Simulation summary

CoThH5 (R32, No. 155) was studied in r2SCAN meta-GGA, where its formation energy equals -0.41 eV/atom.
Within GGA-PBE, AlW4 (I4/m, No. 87) is found to have a formation energy of 0.00 eV/atom.